DFT results

According to r2SCAN+rVV10, the reaction [C4H11O3P]* + Ru(tmm)(CO)3 → [C4H11O3P]Ru(tmm)(CO)2* + CO (Ru(tmm)(CO)3 = tricarbonyl(trimethylenemethane)ruthenium) at a full inhibitor layer of butylphosphonic acid (bound by BuPO3H2 + OH* → PC4H10O3* + H2O; 3.8 per nm²) on native-oxide model for ruthenium consisting of a disordered RuO₂ layer on Ru(0001) with 3.8 OH per square nanometre (1.57 nm² surface unit cell) (remark: one patch of a glass that a learned potential made) has a d(Ru–O) of the reacting pair at the TS of 2.69 Å and a d(Ru–C) of the reacting pair at the TS of 2.93 Å.

At the r2SCAN+rVV10 level, the reaction Ru(tmm)(CO)3 → Ru(tmm)(CO)2* + CO (Ru(tmm)(CO)3 = tricarbonyl(trimethylenemethane)ruthenium) at a full inhibitor layer of butanethiol (bound by BuSH + OH* → C4H9S* + H2O; 5.7 per nm²), less one molecule per cell, on wurtzite CoO(0001) with 5.7 bridging OH per nm² (a model of cobalt's native oxide) (1.40 nm² cell) shows a d(Ru–O) of the reacting pair at the TS of 2.47 Å and a d(Ru–C) of the reacting pair at the TS of 2.76 Å.

According to r2SCAN+rVV10, the reaction RuO4 → RuO3* + O* at a full inhibitor layer of butyltrihydroxysilane (bound by Si(nBu)(OH)3 → SiC4H11O3* + ½ H2; 5.4 per nm²), less one molecule per cell, on bare copper(111) (1.48 nm² surface unit cell) (remark: the inhibitors move aside, over an unknown barrier; the reference layer relaxed to a lower form) has a d(Ru–O) of the reacting pair at the TS of 2.72 Å, a d(Ru–Cu) of the reacting pair at the TS of 3.18 Å and a d(O–Cu) of the reacting pair at the TS of 1.90 Å.

According to r2SCAN+rVV10, the reaction Ru(tmm)(CO)3 → Ru(tmm)(CO)2* + CO (Ru(tmm)(CO)3 = tricarbonyl(trimethylenemethane)ruthenium) at a full inhibitor layer of aniline (bound by aniline → C6H6N* + H*; 2.7 per nm²) on clean amorphous Al₂O₃ (1.11 nm² surface unit cell) (remark: an unconfirmed saddle; one patch of a glass that a learned potential made) has a d(Ru–O) of the reacting pair at the TS of 2.95 Å and a d(Ru–C) of the reacting pair at the TS of 3.21 Å.